Simulation summary

Within DFT (PBEsol), a neutral missing sulfur atom (v(S)) (site 1 of 3) in W2S3Se [Imm2, orthorhombic] (24-atom cell, from the pure elements) (remark: doubtful: it includes the strain energy of another functional's geometry) is found to have a formation enthalpy of 3.69 eV.
Within DFT (PBEsol), a neutral fluorine interstitial (F(i)) in LiBaP [P63/mmc, hexagonal] (24-atom cell, from the pure elements) is found to have a formation enthalpy of -3.71 eV.
A neutral antimony-on-gallium antisite defect (Sb(Ga)) in GaAl5Sb6 [R3, rhombohedral] (48-atom cell, from the pure elements) was studied in SCAN+rVV10 (remark: doubtful: it includes the strain energy of another functional's geometry), where its formation enthalpy equals 1.60 eV.
Within DFT (r2SCAN), a neutral zinc-on-nickel antisite defect (Zn(Ni)) in ScNi2Zn [P4/mmm, tetragonal] (32-atom cell, from the pure elements) is found to have a formation enthalpy of 0.55 eV.
A neutral lead-on-zinc antisite defect (Pb(Zn)) in Rb4Zn2PbSn [Amm2, orthorhombic] (32-atom cell, from the pure elements) was studied in DFT (PBEsol), where its formation enthalpy equals 0.36 eV.
A neutral oxygen interstitial (O(i)) in Ga8P3As5 [R3m, rhombohedral] (48-atom cell, from the pure elements) was studied in hybrid DFT (HSE06) (remark: doubtful: it includes the strain energy of another functional's geometry), where its formation enthalpy equals -1.37 eV.
Within DFT (PBEsol), a neutral Hf vacancy in Hf2Ru6C [Fm-3m] (36-atom cell, from the pure elements) is found to have a formation enthalpy of 6.04 eV.
Within hybrid DFT (HSE06), a neutral Mg-on-Al antisite in Mg6ZnAl [C2/m] (32-atom cell, from the pure elements) (remark: doubtful: it includes the strain energy of another functional's geometry) is found to have a formation enthalpy of 0.15 eV.